First-principles data

We ran r²SCAN molecular dynamics on the recoil ejection of SiF from the surface of pristine Si(100) in the p(2×2) buckled-dimer reconstruction after an uptake of 0.8 HF nm⁻² (kick along the outward normal to the group SiF as a whole, which has 3 Si-Si bonds to the surface and whose Si lies 1.49 Å below the highest atom, 1.18 nm² cell at 0 K, one trajectory after a recoil of 8.317 eV) and found that its magnetic moment enclosed by the atom-centred spheres of the SiF at a simulation time of 8.8 fs is 0.00 Bohr magnetons, its magnetic moment enclosed by the atom-centred spheres of the SiF at a simulation time of 19.3 fs is 0.00 Bohr magnetons, its magnetic moment enclosed by the atom-centred spheres of the SiF at a simulation time of 31.3 fs is 0.00 Bohr magnetons, its magnetic moment enclosed by the atom-centred spheres of the SiF at a simulation time of 44.8 fs is 0.00 Bohr magnetons, its magnetic moment enclosed by the atom-centred spheres of the SiF at a simulation time of 61.3 fs is 0.00 Bohr magnetons and its magnetic moment enclosed by the atom-centred spheres of the SiF at a simulation time of 80.8 fs is 0.00 Bohr magnetons.